DFT results

1. tetragonal Li-Ru-Al compound LiRu₂Al₃ (001) surface (space group P4/mmm, #123): r2SCAN+rVV10 surface energy per unit area 1.06 J/m^2
2. ScGa2 (space group Imma), (001) surface: DFT-PBE surface energy per unit area 1.08 J/m^2
3. monoclinic Ba₂AuO₂I (001) surface (space group C2/m, #12), a different cut: r2SCAN+rVV10 (remark: may be polar) surface energy per unit area 0.68 J/m^2
4. hexagonal La-Zr-Os compound LaZrOs₄ (101̄2) surface (space group P6₃mc, #186): DFT-PBE surface energy per unit area 1.80 J/m^2
5. monoclinic Ba₂Pd₂P₂H (101̄) surface (space group P2₁, #4): DFT-r2SCAN surface energy per unit area 0.59 J/m^2
6. rhombohedral Lu₂C (lutetium carbide) (space group R3̄m, #166), (0001) slab: DFT-PBE surface energy per unit area 0.92 J/m^2
7. tetragonal Zr-Ga compound ZrGa₂ (001) surface (space group P4/nmm, #129): DFT-r2SCAN surface energy per unit area 1.37 J/m^2
8. cubic Zr-Re-Cu compound Zr₂ReCu (331) surface (space group Fm3̄m, #225): r2SCAN+rVV10 surface energy per unit area 2.29 J/m^2